Simulation summary

We ran GGA-PBEsol on the potassium aluminum fluoride K<sub>2</sub>AlF<sub>6</sub> in P-3m1, No. 164 (pressurized to 5 GPa) and found that its average volume per atom is 12.3 Å3/atom.